Computed values

Formula & Symmetry & Case & Theory & Remark & Result \\
\hline
cubic SrTiO3 & Pm-3m & Ag on Ti's site, with the pure elements as reservoirs & HSE06 & a hybrid suits this metal reservoir poorly; not checked against measurements & defect formation enthalpy with the Fermi energy at midgap 11.69 eV; most stable charge state with the Fermi level at midgap -2 e; formation energy at the VBM for charge state +1 11.75 eV; formation energy at the VBM for charge state -1 13.57 eV; formation energy at the VBM for charge state -2 15.02 eV; formation energy at the VBM for charge state -3 17.08 eV \\
rhombohedral Bi2Te3 & #166 & ruthenium-for-bismuth substitution (Ru_Bi), with the pure elements as reservoirs & HSE06 & a hybrid suits this metal reservoir poorly; not checked against measurements & defect formation enthalpy with the Fermi energy at midgap 0.72 eV; most stable charge state with the Fermi level at midgap -1 e; formation energy at the VBM for charge state 0 0.83 eV; formation energy at the VBM for charge state -1 1.15 eV \\
InAlP2 & P-4m2 & Ce on Al's site, with the pure elements as reservoirs & r2SCAN with HSE06 band edges & not checked against measurements & defect formation enthalpy with the Fermi energy at midgap 0.08 eV; most stable charge state with the Fermi level at midgap 0.00 e \\
BiSbTe3 & P2/m & Zn on Sb's site, an ordered alloy, with the pure elements as reservoirs & r2SCAN+rVV10 with HSE06 band edges & an unsure finite-size correction; not checked against measurements & defect formation enthalpy with the Fermi energy at midgap -0.29 eV; most stable charge state with the Fermi level at midgap -1 e \\
Al2SbAs & P-4m2 & H on Sb's site, an ordered alloy, with the pure elements as reservoirs & rev-vdW-DF2 with HSE06 band edges & not checked against measurements & defect formation enthalpy with the Fermi energy at midgap 1.67 eV; most stable charge state with the Fermi level at midgap 0.00 e \\
ordered Ga0.875Al0.125As & #216 & strontium-for-aluminum substitution (Sr_Al), an ordered alloy, with the pure elements as reservoirs & HSE06 & not checked against measurements & defect formation enthalpy with the Fermi energy at midgap 1.72 eV; most stable charge state with the Fermi level at midgap -1 e; formation energy at the VBM for charge state 0 2.04 eV; formation energy at the VBM for charge state -1 2.46 eV \\
ordered Mg0.5Zn0.5O & #26 & manganese-for-zinc substitution (Mn_Zn), an ordered alloy, with the pure elements as reservoirs & HSE06 & a hybrid suits this metal reservoir poorly; not checked against measurements & defect formation enthalpy with the Fermi energy at midgap -1.11 eV; most stable charge state with the Fermi level at midgap 0.00 e; formation energy at the VBM for charge state +2 -3.16 eV; formation energy at the VBM for charge state +1 -2.73 eV; formation energy at the VBM for charge state 0 -1.11 eV \\
ordered Mg0.5Zn0.5Se & #115 & germanium-for-magnesium substitution (Ge_Mg), an ordered alloy, with the pure elements as reservoirs & HSE06 & not checked against measurements & defect formation enthalpy with the Fermi energy at midgap 3.33 eV; most stable charge state with the Fermi level at midgap 1 e; formation energy at the VBM for charge state +2 0.45 eV; formation energy at the VBM for charge state +1 1.86 eV; formation energy at the VBM for charge state 0 3.47 eV \\
luzonite-type Ga3AlAs4 & - & Br on As's site, an ordered alloy, with the pure elements as reservoirs & r2SCAN with HSE06 band edges & not checked against measurements & defect formation enthalpy with the Fermi energy at midgap 1.31 eV; most stable charge state with the Fermi level at midgap 2 e \\
zinc-blende ZnTe & - & interstitial argon atom (Ar_i), with the pure elements as reservoirs & HSE06 & a lower state may be missing; not checked against measurements & defect formation enthalpy with the Fermi energy at midgap 3.24 eV; most stable charge state with the Fermi level at midgap 0.00 e; formation energy at the VBM for charge state 0 3.24 eV \\
c-BP & - & rhodium-for-boron substitution (Rh_B), with the pure elements as reservoirs & rev-vdW-DF2 with HSE06 band edges & not converged with the cell's size; not checked against measurements & defect formation enthalpy with the Fermi energy at midgap 3.07 eV; most stable charge state with the Fermi level at midgap 0.00 e \\
InSb-I & - & gold-for-indium substitution (Au_In), with the pure elements as reservoirs & rev-vdW-DF2 with HSE06 band edges & an unsure finite-size correction; not checked against measurements & defect formation enthalpy with the Fermi energy at midgap 1.39 eV; most stable charge state with the Fermi level at midgap -1 e \\